First-principles data

Q: What does PBEsol give for the band of the scissor of CH2 bonded to C and Si (one mode per cell) at the reacting site after the step O-H* + Si(nPr)(OMe)3 → O-Si(nPr)(OMe)2* + MeOH on OH-terminated α-cristobalite SiO<sub>2</sub>(101) with 4.9 single Si-OH groups per nm² (1.6 nm² cell) (remark: such values missed their lab check in r2SCAN+rVV10; the product may have lower forms)?
A: The harmonic frequency ω is 1365 cm⁻¹.

Task: estimate the PBEsol result for the band of the rock of NH2 bonded to Si (mixed with the rock of CH3 bonded to Si; 2 modes per cell) at the reacting site after the step N-H* + SiMe3(NMe2) → N-SiMe3* + HNMe2 on Si(100)-(2×1), with one NH2 and one H on each dimer, and every NH2 on the same side of the row (1.2 nm² cell) (remark: the product may have lower forms).
Answer: intensity-weighted ⟨ν̃_harm⟩ 833 cm⁻¹